Calculated properties

r²SCAN+D3(BJ) run on TaTe2 (tantalum ditelluride) (R-3m, No. 166) finished: bulk modulus = 35 GPa
rVV10 run on C6H6Cl2N2O (P-1) finished: bulk modulus = 16 GPa
PET-OMat-S (machine-learned potential) run on BCoIr2Mg (P4/mmm, No. 123) finished: bulk modulus = 178 GPa
PET-OMAD-S (machine-learned potential) run on InGeP (R3m) finished: bulk modulus = 38 GPa